Computed values

According to r2SCAN meta-GGA, the Zn2Ti3O8 (100) surface [C2/m, #12] (terminated by Zn over 4 O) has a mean in-plane tensile surface stress of -0.5 N/m.